Calculated properties

* TaSi2 (space group P6222), S migration by the interstitial mechanism, at rest S takes a site of Si and pushes that atom out, at the highest saddle for diffusion in three dimensions, S next to 4 Si and 2 Ta, host Si displaced off the lattice sites: r2SCAN nearest S–Si separation 2.03 angstrom, nearest S–Ta separation 2.33 angstrom, S–vacancy distance (vacancy on the nearest ideal Si site) 1.33 angstrom
* WSi2 (space group I4/mmm), interstitial S, most stable site, S next to 6 Si and 2 W: r2SCAN nearest S–Si separation 2.11 angstrom, nearest S–W separation 2.19 angstrom, separation of the sulfur atom from the closest ideal S-neighboring silicon lattice site 1.67 angstrom